Simulation summary

GeSb2Te4 (No. 119) by MACE-MPA-0 (machine-learned potential) → formation energy 0.0 eV/atom [experiment: GeSb2Te4 (phase not stated): formation enthalpy -92 kJ/mol]
Ru4Ir3 (No. 44) by PBEsol → formation energy 0.0 eV/atom
Li4H16Sb3PC4O12 (No. 1) by MACE-MPA-0+D3(BJ) (machine-learned potential) → formation energy -1.1 eV/atom
Cu4Pt5Rh (No. 123) by PBEsol → formation energy -0.1 eV/atom
Fe2SrBa3S9 (No. 156) by HSE06 (remark: not the ground state; doubtful: it includes the strain energy of another functional's geometry) → formation energy -1.1 eV/atom
AgGaSe2 (P42/m) by r2SCAN → formation energy -0.5 eV/atom [experiment: AgGaSe2 (I-42d): formation enthalpy -239.4 kJ/mol (298 K, EMF)]
Ag3Au4 (No. 71) by vdW-DF3-opt1 (remark: doubtful: it includes the strain energy of another functional's geometry) → formation energy -0.1 eV/atom
Zr3Ni4Zn2 (C2/m) by AM05 (remark: doubtful: it includes the strain energy of another functional's geometry) → formation energy -0.4 eV/atom